Th2SnC6 (space group #164) by DFT-r2SCAN → volume per atom 16 Å³ per atom
Na4HgAs2 (space group #166) by r²SCAN+rVV10 → volume per atom 28 Å³ per atom
AcScSe2 (space group #160) by DFT-r2SCAN → volume per atom 26 Å³ per atom
Ca3RhN3 (space group P63/m) by DFT-r2SCAN → volume per atom 16 Å³ per atom